Calculated properties

According to DFT-LDA, Ti4N (space group Pm-3m) has a N(E) within ~0.4 eV of EF of 1.019 states/eV per atom.
According to DFT (PBEsol), Ba2AlBiO6 (space group Fm-3m) has a mean atomic volume of 13.3 Å3/atom.
At the r²SCAN+rVV10 level, Pd3In (space group P63/mmc) shows a calculated band-gap energy of 0.00 eV.
At the DFT (r2SCAN) level, In5AlSb6 (space group P-4m2) shows a mean atomic volume of 34.2 Å3/atom.
At the DFT (r2SCAN) level, Nb4TaW (space group P2/m) shows a mean atomic volume of 17.6 Å3/atom.
At the DFT (PBEsol) level, Ru2NiAl3 (space group P-3m1) (+3% biaxial strain in the (0001) plane) shows a mean atomic volume of 13.2 Å3/atom.
At the DFT (r2SCAN) level, LaNiGe2Sn (space group I4mm) shows a N(E) within ~0.2 eV of EF of 0.260 states/eV per atom.
According to DFT (r2SCAN), CdHg2Zn2Te5 (space group R3m) (on the lattice of MgHg2Zn2Te5) has a calculated band-gap energy of 0.49 eV.
According to PET-OMat-S (machine-learned potential), Ti6NbMo2Ni3 (space group Cmmm) has a Voigt–Reuss–Hill shear modulus of 40.41 GPa, an isotropic Young's modulus in the Voigt–Reuss–Hill (VRH) scheme of 111.3 GPa, a maximum zone-centre phonon frequency ω_max of the modelled cell of 277.4 cm-1, an E_mix (ref. Ti2NbNi and Ti2MoNi, both P4/mmm) of 11.00 meV atom⁻¹, a Voigt-Reuss-Hill Poisson ratio ν_VRH of 0.377 and a longitudinal acoustic velocity (polycrystalline average) of 5.441 km/s.
At the DFT (r2SCAN) level, Ni2SnSb (space group P-6m2) (+2.4% biaxial strain in the (0001) plane, other dimensions held) shows a N(E) within ~0.2 eV of EF of 0.501 states/eV per atom, a mean carrier speed at the Fermi energy of 6.567 10⁵ m/s, a free-carrier plasma energy averaged over all directions of 6.172 eV, an in-plane Drude plasma frequency of 6.833 eV, a c-axis Drude plasma frequency of 4.573 eV and an orientationally averaged ρλ figure of merit of 10.04 10⁻¹⁶ Ω m².
According to LC-ωPBE, MgVO2 (space group C2/m) (+2% uniaxial strain along [100]) has a net spin moment of 0.00 Bohr magnetons per atom.
At the DFT (PBEsol) level, MgCrO2 (space group P4/mmm) (remark: not the ground state) shows a N(E) within ~0.2 eV of EF of 0.290 states/eV per atom, a mean carrier speed at the Fermi energy of 4.599 10⁵ m/s, an electron spin polarization in an energy window around EF of 45.39 %, a Voigt–Reuss–Hill shear modulus of 82.36 GPa, an isotropic Young's modulus in the Voigt–Reuss–Hill (VRH) scheme of 207.4 GPa and a C11 of 258.1 GPa.
According to hybrid DFT (HSE06), HfRuIrAl (space group F-43m) has a calculated lowest direct band-gap energy E_dir of 0.674 eV.
According to SCAN, TiTaAl2 (space group Cmmm) has a N(E) within ~0.2 eV of EF of 0.552 states/eV per atom and a mean carrier speed at the Fermi energy of 4.743 10⁵ m/s.
At the DFT-LDA level, Mn2Fe4AlIn5 (space group I4/mmm) shows a N(E) within ~0.4 eV of EF of 1.116 states/eV per atom, an electron spin polarization in an energy window around EF of -47.94 % and a max. atomic spin moment ms of 2.901 μB.
According to DFT (PBEsol), Li3Y2ScS3Te3 (space group P31m) has a formation energy of -1.53 eV/atom.